First-principles data

| crystal | symmetry | system | method | remark | theoretical band gap [eV] |
|---|---|---|---|---|---|
| AgYTe2 | C2/m | - | r2SCAN | - | 0.90 |
| KAgO | P4/nmm | - | HSE06 | - | 1.21 |
| ordered Ga0.5Al0.5P0.5Sb0.5 | P-4m2 | at a pressure of 4.5 GPa | MN15 | - | 2.19 |
| SeO2 | C2/c | - | HSE06+D3(BJ) | doubtful: it relaxed to a cell whose proportions differ from the given one's by over 8% | 4.14 |